Computed values

Compound, Symmetry, Case, Theory, On-site force constant of Ni (softest direction) [eV/Å²], On-site force constant of Ni (intermediate direction) [eV/Å²], On-site force constant of Ni (stiffest direction) [eV/Å²]
4H-carborundum, -, "Ni dopant on a Si site (NiSi), 4H, Si(h) site, charge state -2, 2 unpaired electrons", r2SCAN, 12.3, 12.9, 12.9
bixbyite diindium trioxide, "Ia-3, #206", "Ni interstitial (Ni_i), +2 charge state with 2 unpaired e⁻", r2SCAN, 10.9, 10.9, 11.0